Computed values

At the HSE06 at r2SCAN's lattice level, P_Ge–V_Si in zinc-blende SiGe (ordered alloy, charge state -1, C_3v symmetry) (remark: the ground state's spin is unsure; another spin is lower in r2SCAN) shows a ⟨d(P–Si)⟩ (defect P, 3 neighbors, 64-site cell, 1 k-point) of 2.304 angstrom.
At the DFT (r2SCAN) level, an O atom (bonded to 1 Ga and 3 Zn; to 1 Ga and 2 Zn without the defect; 2.82 Å from the defect) at an O vacancy holding two H (charge 0; as two H on metals; the missing O was bonded to 1 Ga and 3 Zn; nearest metals Ga at 1.8 Å, Zn at 2.1 Å, Zn at 2.2 Å, Zn at 3.1 Å and Zn at 3.2 Å) in amorphous Ga-Zn oxide (Ga:Zn = 1:2) (remark: not checked against measurements; a learned potential made the glass; includes a lasting rearrangement of the glass; with the core hole its sign may differ) shows an O 1s binding energy shift without final-state effects, relative to the O average in the defect-free film of 0.35 eV and an initial-state O 1s core-level binding energy shift relative to the same atom in the defect-free structure of 0.09 eV.
According to r2SCAN+rVV10, the band of the rock of CH2 bonded to C and Ru (mixed with the bend of CH bonded to two C, Pt and Ru; twist of CH2 bonded to C and Ru; the higher in wavenumber of 2 such; one mode per cell) at the reacting site after the step Pt(MeCp)Me3 → C9H15Pt* + H* (Pt(MeCp)Me3 dissociates at a C-H bond of the ring's methyl) on bare Ru(0001) (1.0 nm² cell) (remark: such values missed their lab check in r2SCAN+rVV10; the product may have lower forms) has a harmonic frequency of 678 cm^-1.
According to r2SCAN on r2SCAN+rVV10 geometries, a surface Ta atom (bonded to 10 Ta, and to C of the adsorbate; level with the adsorbate-free surface's top heavy atom) beside the adsorbed product of the step AlMe2* → AlMe* + Me* (earlier: AlMe3 monomer dissociates at its bond to Me) on clean Ta(110) surface (adsorption density 0.81 nm⁻²) (remark: the product may have lower forms) has a Bader charge on Ta in the ground state of 0.19 e and a QTAIM charge of Ta in the presence of the core hole, including the hole's charge of -0.52 e.
According to RPBE//r2SCAN+rVV10, the removal of one surface atom as CO(g) on diamond(100)-(2×1), with one H on each dimer atom, after adsorbing 7.9 O per nm² (cell area 1.01 nm²) (remark: not checked against measurements; an upper bound) has a lowest-energy removal cost among the sites examined, any ligands taken off the surface of 3.57 eV.
According to PBEsol on HSE06 geometries, S on P's site next to S on P's site in zinc-blende GaP [F-43m] (charge +1, spin 1/2, about C2v symmetry, nucleus: S with 4 Ga at 2.38 to 2.53 Å, part of the defect, 2.53 Å from the atom with the most spin, mean of 2 alike) (remark: this charge is never the stable one; the isotropic part lacks core polarization) has an A_iso(³³S) of 103 MHz and a ³³S axial hyperfine coupling constant b (where A∥ = a + 2b) of 4.94 MHz.
At the rev-vdW-DF2 level, Sn 5-mer on clean Si(100) reconstructed p(2×2) with buckled dimers (most stable configuration found, no reaction with the surface) (remark: the same calculation in r2SCAN+rVV10 missed its lab check; may include a change of the surface itself; the flat form isn't level) shows a binding energy per atom relative to isolated adatoms (positive = bound) of 0.40 eV and an energy to remove one atom from the cluster as an isolated adatom of 0.92 eV.
According to r2SCAN+rVV10, the reaction BCl3(g) → BCl2* + Cl* (dissociative adsorption) at two bonded surface atoms (bare Ge and bare Ge) on Ge(110) surface with all other surface sites capped by H (surface supercell of 1.36 nm²) has a zero-point vibrational energy (ZPVE) correction to the barrier height, measured from the adsorbed state of -0.01 eV, a change in the transition-state energy on including ZPE, versus separated reactants of 0.00 eV, a ZPE correction to the adsorption energy of the unreacted adsorbed state of 0.01 eV and a ΔE_ZPE of the product state, referenced to the separated reactants of 0.03 eV.
According to r2SCAN+rVV10, the etch step (*C)3Si• + CH3F(g) → (*C)3SiF + CH3(g) (the dangling bond taking F from CH3F) on 4H-SiC(0001) with a single hydrogen atom chemisorbed on each first-layer Si atom (in-plane cell area of 0.98 nm²) (remark: on the hexagonally stacked one of this polytype's two terraces) has an energy of the highest occupied state of the initial slab, referenced to vacuum of -5.37 eV, a vacuum-aligned LUMO level of the starting slab of -3.63 eV and a μ⊥(TS) − μ⊥(initial surface) per cell, positive toward the vacuum of 0.36 e Å.
At the r2SCAN on r2SCAN+rVV10 geometries level, the adsorbed product of the step Ni(CO)4 → Ni(CO)3* + CO* on bare Al(111) (coverage 0.91 per nm²) (remark: the product may have lower forms) shows a Φ (with adsorbate) of 4.43 eV.
At the HSE06 on r2SCAN geometries level, an O atom (bonded to 2 In and 2 Zn; 2.46 Å from the defect) at an O vacancy (charge +2; the missing O was bonded to 1 In and 3 Zn; nearest metals Zn at 2.2 Å, In at 2.2 Å, Zn at 2.3 Å, Zn at 2.3 Å and In at 2.8 Å) in amorphous 5:1:3 indium-gallium-zinc oxide (remark: such values missed their lab check; a learned potential made the glass) shows a ¹⁷O quadrupolar coupling constant C_Q of 1.92 MHz.
According to LAK on r2SCAN geometries, an O atom (bonded to 1 In, 2 Ga and 1 Zn; 3.42 Å from the defect) at an O vacancy holding two H (charge +2; as one H on metal and a hydroxyl; the missing O was bonded to 3 In and 1 Zn; nearest metals In at 2.2 Å, In at 2.4 Å, Zn at 2.5 Å, In at 3.1 Å and In at 3.2 Å) in amorphous In-Ga-Zn oxide (In:Ga:Zn = 1:3:6) (remark: such values missed their lab check; a learned potential made the glass) has a ¹⁷O quadrupolar coupling constant C_Q of -1.59 MHz.